Calculations on Zn3N2O8 (P21/c, #14) with MACE-MPA-0 (machine-learned potential) (remark: without LO-TO splitting) yield a top optical phonon of 948 cm-1. Calculations on ordered Mg0.5Zn0.5O (R-3m, #166) (+1% uniaxial strain along [11-20]) with MACE-MPA-0 (machine-learned potential) (remark: without LO-TO splitting) yield a top optical phonon of 541 cm-1. Calculations on CdHg3S3Te (P3m1, #156) with r²SCAN (remark: without LO-TO splitting) yield a top optical phonon of 276 cm-1. Calculations on Sc2YGaSiO8 (Cm) with MACE-MPA-0 (machine-learned potential) (remark: without LO-TO splitting) yield a top optical phonon of 794 cm-1.